crystal & case & method & remark & mean Born effective charge of O along a [e] & mean Born effective charge of O along b [e] & mean Born effective charge of O along c [e] \\
\hline
perovskite-phase BaZrO₃ with 1 yttrium and 1 tantalum co-substituted for zirconium in every 8 formula units & most stable configuration found, fully relaxed, P4/m symmetry, pseudocubic a ≤ b ≤ c & PBEsol on r2SCAN+rVV10 geometries & not checked against measurements & -2.91 & -2.91 & -2.93 \\
8-formula-unit BaTiO₃ perovskite supercell with 1 Na substituted for Ba and 1 Ta for Ti & one fully relaxed SQS supercell, Cm symmetry, apc ≤ bpc ≤ cpc & PBEsol on r2SCAN+rVV10 geometries & not checked against measurements & -3.01 & -3.01 & -3.00 \\
perovskite BaTiO3 with 4 K for Ba and 4 Ta for Ti in 8 formula units & one quasi-random cell, stress-free, space group Cc, pseudocubic axes a ≤ b ≤ c & PBEsol on r2SCAN+rVV10 geometries & not checked against measurements & -3.11 & -3.03 & -3.03 \\
a (100) superlattice of anatase TiO2 and HfO2 & 3 and 1 cation planes in turn, stress-free, space group P21/m, the ideal anatase cell's axes & PBEsol on r2SCAN+rVV10 geometries & not checked against measurements & -3.13 & -3.02 & -2.73 \\
Ruddlesden-Popper Ba4Zr3O10 & (001) film at 0% biaxial strain, space group I4/mmm, the ideal Ruddlesden-Popper cell's axes a ≤ b & PBEsol on r2SCAN+rVV10 geometries & not checked against measurements & -2.86 & -2.86 & -2.86 \\